Calculated properties

Formula, Case, Method, Remark, log10(R_Ru(0001)/R_SiO₂) for uptake at 150 °C, log10(R_Ru(0001)/R_SiO₂) for uptake at 250 °C, log10(R_Ru(0001)/R_SiO₂) for uptake at 350 °C
bare Ru(0001) versus amorphous SiO2 with 4.1 OH per nm², "initial uptake of tetrakis(dimethylamido)titanium after the inhibitor acetylacetone (enol) (100 Pa; a layer with a one-molecule gap in each cell wherever it stays), precursor at 10 Pa", transition-state theory on r2SCAN+rVV10 (no better than guessing on published processes), "this method missed its lab check on sticking probabilities; first steps on ideal surfaces, not a film's selectivity; one patch of a glass that a learned potential made; the slab has a lower form; this approach missed its lab check on selectivity; uptake on Ru(0001) may be too high; uptake on SiO2 may be too high", 0.0, -0.4, -1.2